Computed values

At the HSE06 level, Be/Sn co-substituted wurtzite AlN with cation-site fractions of 16.7% Be and 16.7% Sn (fully relaxed, single Al<sub>32</sub>Be<sub>8</sub>Sn<sub>8</sub>N<sub>48</sub> SQS) (remark: the same calculation in r2SCAN+rVV10 missed its lab check) shows an electromechanical coupling coefficient k_t² of 5.7 %.

At the HSE06 level, Sr/Zr co-substituted wurtzite AlN with cation-site fractions of 25% Sr and 25% Zr (fully relaxed, single Al<sub>24</sub>Sr<sub>12</sub>Zr<sub>12</sub>N<sub>48</sub> SQS) (remark: the same calculation in r2SCAN+rVV10 missed its lab check) shows an electromechanical coupling coefficient k_t² of 15.0 %.

At the LDA level, wurtzite AlN with Zn on 25% of the cation sites and Zr on 25% of the cation sites (stress-free, one quasi-random Al24Zn12Zr12N48 cell) (remark: the same calculation in r2SCAN+rVV10 missed its lab check) shows an electromechanical coupling coefficient k_t² of 19.7 %.

At the LDA level, wurtzite GaN with Ca on 6.25% of the cation sites and compensating vacancies on 2.08% of the N sites (fully relaxed, single Ga<sub>45</sub>Ca<sub>3</sub>N<sub>47</sub> SQS) (remark: not checked against measurements) shows an electromechanical coupling coefficient k_t² of 3.4 %.

At the LDA level, Mg/Zr co-substituted wurtzite GaN with cation-site fractions of 8.33% Mg and 8.33% Zr (fully relaxed, single Ga<sub>40</sub>Mg<sub>4</sub>Zr<sub>4</sub>N<sub>48</sub> SQS) (remark: not checked against measurements) shows an electromechanical coupling coefficient k_t² of 4.5 %.

At the r2SCAN level, w-GaN:Sc with Sc at 16.7% of cation sites ((0001) epitaxial film, -3% biaxial strain, alloy modeled by one Ga<sub>40</sub>Sc<sub>8</sub>N<sub>48</sub> SQS) (remark: not checked against measurements) shows an electromechanical coupling coefficient k_t² of 0.7 %.

At the LDA level, w-Al<sub>0.75</sub>Sc<sub>0.25</sub>N:Y with Y at 4.17% of cation sites (fully relaxed, single Al<sub>34</sub>Sc<sub>12</sub>Y<sub>2</sub>N<sub>48</sub> SQS) (remark: the same calculation in r2SCAN+rVV10 missed its lab check) shows an electromechanical coupling coefficient k_t² of 19.5 %.

According to r2SCAN+rVV10, wurtzite AlN with Y on 16.7% of the cation sites ((0001) film at -2% biaxial strain, one quasi-random Al40Y8N48 cell) (remark: this method missed its lab check) has an electromechanical coupling coefficient k_t² of 5.6 %.

According to LDA, wurtzite AlN with Be on 12.5% of the cation sites and compensating vacancies on 4.17% of the N sites (stress-free, one quasi-random Al42Be6N46 cell) (remark: the same calculation in r2SCAN+rVV10 missed its lab check) has an electromechanical coupling coefficient k_t² of 8.1 %.

At the r2SCAN+rVV10 level, Sr/Sn co-substituted wurtzite AlN with cation-site fractions of 8.33% Sr and 8.33% Sn (fully relaxed, single Al<sub>40</sub>Sr<sub>4</sub>Sn<sub>4</sub>N<sub>48</sub> SQS) (remark: this method missed its lab check) shows an electromechanical coupling coefficient k_t² of 5.4 %.

At the r2SCAN level, wurtzite AlN with In on 8.33% of the cation sites and Lu on 8.33% of the cation sites (stress-free, one quasi-random Al40In4Lu4N48 cell) (remark: the same calculation in r2SCAN+rVV10 missed its lab check) shows an electromechanical coupling coefficient k_t² of 7.1 %.

According to LDA, wurtzite GaN with Y on 33.3% of the cation sites (stress-free, one quasi-random Ga32Y16N48 cell) (remark: not checked against measurements) has an electromechanical coupling coefficient k_t² of 11.9 %.

At the PBEsol level, wurtzite Zn0.67Mg0.33O with Li on 8.33% of the cation sites and compensating vacancies on 4.17% of the O sites (stress-free, one quasi-random Zn28Mg16Li4O46 cell) (remark: not checked against measurements) shows an electromechanical coupling coefficient k_t² of 13.3 %.

At the PBEsol level, Mg/Ti co-substituted wurtzite GaN with cation-site fractions of 8.33% Mg and 8.33% Ti ((0001) epitaxial film, -2% biaxial strain, alloy modeled by one Ga<sub>40</sub>Mg<sub>4</sub>Ti<sub>4</sub>N<sub>48</sub> SQS) (remark: not checked against measurements) shows an electromechanical coupling coefficient k_t² of 1.1 %.

According to PBEsol, wz-ZnO with In and compensating vacancies on 4.17% and 2.08% of the cation lattice sites, respectively (fully relaxed, single Zn<sub>45</sub>In<sub>2</sub>O<sub>48</sub> SQS) (remark: not checked against measurements; the gap is narrow, which makes responses unsure) has an electromechanical coupling coefficient k_t² of 15.3 %.

According to PBEsol, wurtzite ZnO with Li on 25% of the cation sites and Al on 25% of the cation sites (stress-free, one quasi-random Zn24Li12Al12O48 cell) (remark: not checked against measurements) has an electromechanical coupling coefficient k_t² of 10.4 %.

According to PBEsol, w-Al<sub>0.67</sub>Sc<sub>0.33</sub>N:Ga with Ga at 50% of cation sites (fully relaxed, single Ga<sub>24</sub>Sc<sub>16</sub>Al<sub>8</sub>N<sub>48</sub> SQS) (remark: the same calculation in r2SCAN+rVV10 missed its lab check) has an electromechanical coupling coefficient k_t² of 11.7 %.

According to HSE06, w-AlN:Sc with Sc at 25% of cation sites, filling adjacent (0001) cation layers successively (Al<sub>36</sub>Sc<sub>12</sub>N<sub>48</sub> cell at its equilibrium lattice parameters) (remark: the same calculation in r2SCAN+rVV10 missed its lab check) has an electromechanical coupling coefficient k_t² of 6.7 %.

According to LDA, Zn/Zr co-substituted wurtzite GaN with cation-site fractions of 4.17% Zn and 4.17% Zr (fully relaxed, single Ga<sub>44</sub>Zn<sub>2</sub>Zr<sub>2</sub>N<sub>48</sub> SQS) (remark: not checked against measurements) has an electromechanical coupling coefficient k_t² of 2.3 %.

At the r2SCAN level, w-AlN:Nd with Nd at 16.7% of cation sites (fully relaxed, single Al<sub>40</sub>Nd<sub>8</sub>N<sub>48</sub> SQS) (remark: the same calculation in r2SCAN+rVV10 missed its lab check) shows an electromechanical coupling coefficient k_t² of 4.6 %.

At the r2SCAN+rVV10 level, Ca/Si co-substituted wurtzite Al<sub>0.67</sub>Sc<sub>0.33</sub>N with cation-site fractions of 8.33% Ca and 8.33% Si (fully relaxed, single Al<sub>24</sub>Sc<sub>16</sub>Si<sub>4</sub>Ca<sub>4</sub>N<sub>48</sub> SQS) (remark: this method missed its lab check) shows an electromechanical coupling coefficient k_t² of 20.4 %.

According to PBEsol, wurtzite Al0.83Sc0.17N with Y on 2.08% of the cation sites (stress-free, one quasi-random Al39Sc8YN48 cell) (remark: the same calculation in r2SCAN+rVV10 missed its lab check) has an electromechanical coupling coefficient k_t² of 13.6 %.

At the PBEsol level, wz-AlN:Sc (16.7 at.% of cations) with Sc in unbroken [0001] columns (Al<sub>40</sub>Sc<sub>8</sub>N<sub>48</sub> cell at its equilibrium lattice parameters) (remark: the same calculation in r2SCAN+rVV10 missed its lab check) shows an electromechanical coupling coefficient k_t² of 13.4 %.

According to PBEsol, wurtzite GaN with Zn on 18.8% of the cation sites and compensating vacancies on 6.25% of the N sites (stress-free, one quasi-random Ga39Zn9N45 cell) (remark: not checked against measurements; the gap is narrow, which makes responses unsure) has an electromechanical coupling coefficient k_t² of 2.0 %.